Computed values

Formula, Space group, System, Method, Remark, Surface energy σ [J/m^2]
HfPdCu(110) surface, I4mm, 14.3 Å thick film, DFT-HSE06, doubtful: it includes the strain energy of another functional's geometry, 1.69
Mo2GeSi3, P4mm, "(110) surface, 4.6 Å film", rev-vdW-DF2, doubtful: it includes the strain energy of another functional's geometry, 2.26
AgSn₄Se₅(110) surface, I4/m, 6.5 Å thick film, PBEsol+D3, doubtful: it includes the strain energy of another functional's geometry, 0.58
t-hafnium(IV) oxide(100) surface, -, 7.1 Å thick film, DFT-r2SCAN, "doubtful: the cells may differ in a second way, such as a distortion that only some of them made, so their differences needn't come from the stated change", 1.26
NbPt₄Pd₂(100) surface, C2/m, 8.7 Å thick film, DFT-r2SCAN, -, 2.04
Hg₃SSe₂(100) surface, Cmc2₁, 12.8 Å thick film, Stillinger-Weber (force field), -, 0.54
BaMgO2, Pnma, "(001) surface, 12.0 Å film", WC, doubtful: it includes the strain energy of another functional's geometry, 0.96
PuTe, Fm-3m, "(110) surface, 8.7 Å film", PBEsol+SOC, -, 0.93
Ir₂Si(100) surface, Pnma, 7.9 Å thick film, DFT-HSE06, doubtful: it includes the strain energy of another functional's geometry, 2.73
Ga4P3Sb, I-42m, "(100) surface, 8.4 Å film", DFT-r2SCAN, doubtful: it includes the strain energy of another functional's geometry, 1.11
UCuAs₂(100) surface, P4/nmm, 3.9 Å thick film, PET-OMat-S (machine-learned potential), -, 0.95
Ti2GeN, R-3m, "(11-20) surface, 7.5 Å film", DFT (LDA), doubtful: it includes the strain energy of another functional's geometry, 2.21
BaCdOS, P63mc, "(11-20) surface, 8.3 Å film", HISS, doubtful: it includes the strain energy of another functional's geometry, 0.57
Ca5Mg, P4/mmm, "(110) surface, 5.6 Å film", SevenNet-l3i5 (machine-learned potential), -, 0.29
HoOH, F-43m, "(110) surface, 9.2 Å film", SevenNet-l3i5+D3(BJ) (machine-learned potential), -, 1.21
LuSF(11-20) surface, R-3m, 7.8 Å thick film, MS-PBEl, doubtful: it includes the strain energy of another functional's geometry, 0.66
Hf₃Zn₂(101) surface, P4/mmm, 6.3 Å thick film, DFT-PBEsol, -, 2.05
MgTi, P4/nmm, "(101) surface, 16.4 Å film", DFT-r2SCAN, -, 1.48
Ti₂RhN(11-20) surface, R-3m, 4.4 Å thick film, DFT-HSE06, doubtful: it includes the strain energy of another functional's geometry, 2.45
ordered PdGe₀.₅Si₀.₅(110) surface, P4mm, 9.6 Å thick film, DFT-PBEsol, -, 0.87
pyrite-type GeN₂(001) surface, -, 9.4 Å thick film, DFT-HSE06, -, 1.83
SrPdAuSi₂(100) surface, I-4m2, 8.7 Å thick film, DFT (LDA), doubtful: it includes the strain energy of another functional's geometry, 1.17
CoNi₃Si₄(110) surface, Pmc2₁, 8.5 Å thick film, BLYP, doubtful: it includes the strain energy of another functional's geometry, 1.52
Hf₄ZnGa(101) surface, P4/mcc, 6.1 Å thick film, DFT-r2SCAN, -, 1.93